First-principles data

DD-PBE0 on HSE06 geometries run on GaP (gallium phosphide), V(Ga)-O(P) pair, charge 0, spin 1, about C3v symmetry, nucleus: P with 4 Ga at 2.36 to 2.37 Å, 3.91 Å from the atom with the most spin, mean of 3 alike (remark: the isotropic part lacks core polarization) finished: isotropic ³¹P hyperfine coupling constant = 9.75 MHz, b(³¹P) (A∥ = a + 2b) = 6.88 MHz
hybrid DFT (HSE06) run on zinc-blende InP (F-43m), Se on P's site next to a vacancy of P, charge +1, spin 1/2, about C1 symmetry, nucleus: P with 4 In at 2.55 to 2.56 Å, 2.55 Å from the atom with the most spin (remark: this charge is never the stable one; the isotropic part lacks core polarization) finished: isotropic ³¹P hyperfine coupling constant = 129 MHz, b(³¹P) (A∥ = a + 2b) = 21.9 MHz
DD-PBE0 on HSE06 geometries run on Si2N2O (Cmc21), B on Si's site next to P on Si's site, charge +1, spin 1/2, about C1 symmetry, nucleus: P with 1 O at 1.56 Å and 3 N at 1.63 to 1.66 Å, part of the defect, 4.17 Å from the atom with the most spin (remark: not fully relaxed; the isotropic part lacks core polarization) finished: isotropic ³¹P hyperfine coupling constant = 4.75 MHz, b(³¹P) (A∥ = a + 2b) = 0.84 MHz
PBEsol on HSE06 geometries run on zircon-type ZrSiO₄, V(Zr)-P(Si) pair, charge 0, spin 1/2, about C1 symmetry, nucleus: P with 4 O at 1.50 to 1.57 Å, part of the defect, 3.28 Å from the atom with the most spin (remark: this charge is never the stable one; the isotropic part lacks core polarization; in a test radical the isotropic part was over 25% off the all-electron value) finished: isotropic ³¹P hyperfine coupling constant = -2.94 MHz, b(³¹P) (A∥ = a + 2b) = 0.56 MHz